Compound, Space group, Functional, Result
ZrPd15Sn4, P4/mmm, r²SCAN, bare intraband plasma frequency ħω_p 2.25 eV; minimum Drude plasma frequency over polarization directions 1.61 eV; plasmonic FOM (−Re ε/Im ε) at 633 nm 0.18; solar absorptance at zero transmittance 37 %; light transmittance τv of a 10 nm layer 15 %; spectral extent of optical hyperbolicity 0.00 eV
Ba5Ga4, C2/m, r²SCAN, Bader partial charge averaged over Ba sites 0.96 e; Bader partial charge averaged over Ga sites -1.20 e